GaAl2N3 (space group Cm), Cm order with 39% unlike pairs / PET-MAD-S 1.6 (machine-learned potential) / ΔEf -1.32 eV per atom
orthorhombic SSeSi (space group I2_12_12_1) / PBE / ΔEf -0.52 eV per atom
cubic CFe2V4 (space group Fd-3m) / PBE / ΔEf -0.26 eV per atom
orthorhombic Ag5AuSn2 (space group Pmm2) / PBE / ΔEf -0.04 eV per atom
tetragonal GaLa2O6Ru (space group P4/mmm) / PBEsol / ΔEf -2.40 eV per atom
delta1-MoN / AM05 (remark: doubtful: it includes the strain energy of another functional's geometry) / ΔEf -0.42 eV per atom [measured: MoN (phase not stated): formation enthalpy = -70 kJ/mol]
monoclinic GeMoSi3W (space group Cm) / PBEsol / ΔEf -0.41 eV per atom
orthorhombic Hf3O8W (space group Cmmm) / PBE (remark: doubtful: it includes the strain energy of another functional's geometry) / ΔEf -2.90 eV per atom